Simulation summary

When a sheet of In3GaSe4 is calculated with PBEsol (remark: doubtful), the electron affinity (EA) is 4.37 eV. We ran HISS+SOC on InGaAlTe4 (indium gallium aluminum telluride) (space group I-4, No. 82) and found that its calculated band gap is 0.00 eV. When CoNi3Si4 (space group Pmc21) is calculated with PBEsol, the formation energy from the elements is -0.61 eV atom⁻¹. When a slab model of the (100) surface of CaPdNiP2 (calcium palladium nickel phosphide) (~8 Å thick, outermost Ca replaced by La) is calculated with HISS+SOC, the N(E) within ~0.2 eV of EF is 0.221 states/eV per atom. We ran r2SCAN on Hf2GeAs3 (space group P-4m2, No. 115) and found that its a-axis lattice constant is 3.690 Å and its lattice parameter c is 8.173 Å. We ran PBEsol on the Pt_Cu defect in Cu2GeTe3 (space group Cm, No. 8) (1 out of 10) and found that its N(E) within ~0.4 eV of EF is 0.288 states/eV per atom. When the Va_Pd^0 defect in Ba-Pd-Al compound BaPd2Al5 (space group Immm, No. 71) (pure-element reservoirs, 32-atom supercell) is calculated with MACE-MPA-0 (machine-learned potential), the ΔEf is 2.42 eV. We ran PBEsol on Zr2TiGaC (zirconium titanium gallium carbide) (space group Cmcm, No. 63) and found that its formation energy from the elements is -0.70 eV atom⁻¹. We ran rev-vdW-DF2 on BaSe3 (barium selenide) (space group Cmcm, No. 63) and found that its calculated gap between the highest occupied and lowest unoccupied levels is 0.178 eV. When TeAsI (space group P2_1/m, No. 11) is calculated with HSE06+D3(BJ), the calculated largest gap near EF is 1.314 eV and the calculated gap between the highest occupied and lowest unoccupied levels is 1.314 eV. When a neutral V-on-I antisite (next to 1 Cd and 2 V) in a sheet of VCdI4 (36-atom cell) is calculated with WC (remark: doubtful), the VBM depth below vacuum is 4.44 eV. We ran PBEsol on the Ta-W-Al compound Ta5W4Al (space group P4/mmm, No. 123) and found that its N(E) within ~0.2 eV of EF is 0.526 states/eV per atom, its VRH shear modulus G is 87.83 GPa, its Young's modulus (Voigt–Reuss–Hill average) is 234.6 GPa, its C11 is 359.4 GPa, its C12 is 196.2 GPa and its C13 is 165.5 GPa.